At the HSEsol level, Al$_4$Be$_6$C$_{11}$N$_4$Si$_8$ (P3m1, #156) shows an E$_f$ of -0.59 eV/atom.
At the r2SCAN+U+rVV10 level, CuSeCl5 (C2) shows an E$_f$ of -0.46 eV/atom.
According to rev-vdW-DF2, NNa$_2$ (Immm, #71) has an E$_f$ of -0.03 eV/atom.
According to r2SCAN, O$_6$Pd$_2$Ti (C2/m, #12) has an E$_f$ of -1.37 eV/atom.
According to r2SCAN+U, Cs6Ni5O9(O2) (P-1) has an E$_f$ of -1.20 eV/atom.
According to r2SCAN, C$_4$Ta$_4$Tc (I4/m, #87) has an E$_f$ of -0.59 eV/atom.
According to r2SCAN, AgGeInTe$_4$ (I$\bar{4}$, #82) has an E$_f$ of -0.23 eV/atom.
At the r2SCAN level, C$_5$Mo$_3$SiZr$_3$ (R3m, #160) shows an E$_f$ of -0.58 eV/atom.